MACE-MPA-0 (machine-learned potential) run on ZnAl2SnN4 (Pm), Bi substituting for Sn, 1 in 4 finished: substitution energy = 2.16 eV
SOGGA run on GaPdSc (Pnma) finished: electronic density of states near the Fermi level (within about 0.4 eV) = 0.546 states/eV per atom
LDA run on HfMg₂N₄Zr (P2/m), Bi at the Zr position (Bi_{Zr}), 1 of 4 replaced (remark: doubtful: it includes the strain energy of another functional's geometry) finished: substitution energy = 7.62 eV
HSE06 run on GaRh₂SiY(100) (P4/nmm), 6.1 Å thick layer finished: work function = 4.10 eV